Simulation summary

Q: What does HSE06 on r2SCAN geometries give for an In atom (bonded to 6 O at 2.09 to 2.27 Å) in amorphous oxide of In and Ga in the atomic ratio 2:1 (quenched sample no. 5, free of defects) (remark: such values missed their lab check, which had only other elements; a learned potential made the glass)?
A: The ¹¹⁵In quadrupolar coupling constant C_Q is -88 MHz.